Computed values

| Crystal | Space group | Functional | Magnetic moment [μB/atom] |
|---|---|---|---|
| GeBr3Cl | #186 | rev-vdW-DF2 | 0.0 |